Calculated properties

| formula | symmetry | case | expt. | theory | remark | result |
|---|---|---|---|---|---|---|
| AgAlTe2 | I-42d | at 1.5 GPa | AgAlTe2 (I-42d) at ambient pressure: band gap 2.27 eV | DD-r²SCANH | - | calculated smallest valence-to-conduction band gap at the same k-point 2.396 eV |
| ZnAl2SnN4 (zinc aluminum tin nitride) | Pm, No. 6 | - | - | PET-MAD-S 1.6 (machine-learned potential) | - | formation energy -0.8 eV atom⁻¹ |
| Mg-Pd-Cu compound MgPd3Cu2 | P-3m1, No. 164 | (10-10) biaxial strain, ε = +3% | - | AM05 | - | reflectivity R(λ = 589 nm) 60.53 %; index of refraction at 589 nm 2.277; extinction coefficient κ (λ = 589 nm) 3.513; index of refraction at 193 nm 1.117; extinction coefficient κ (λ = 193 nm) 1.308 |
| ordered W0.25Mo0.75Se2 | P-6m2, No. 187 | - | - | DFT (LDA) | - | calculated smallest valence-to-conduction band gap at the same k-point 1.367 eV |
| Sr3GeO | Pnma | -0.75% biaxial strain in the (001) plane | - | DFT-PBEsol | doubtful: the gap is so narrow that the bands may be inverted | electron band mass 0.11 m_e |
| Ru-Ir compound Ru13Ir3 | P4/mmm, No. 123 | in the Fe13Ir3 lattice | - | PBEsol+DMFT | - | largest screened d-shell local moment in the paramagnetic phase 0.271 μB; highest instantaneous on-site magnetic moment of the d electrons 1.589 μB; quasiparticle mass enhancement 1.298 |
| EuNi4Sb2 (europium nickel antimonide) | P42/mnm, No. 136 | - | - | MACE-MPA-0 (machine-learned potential) | without LO-TO splitting | top zone-centre optical mode 218 cm⁻¹ |
| Li2TlGaSe4 | I-42m | - | - | PET-MAD-S 1.6 (machine-learned potential) | without LO-TO splitting | top zone-centre optical mode 355 cm⁻¹ |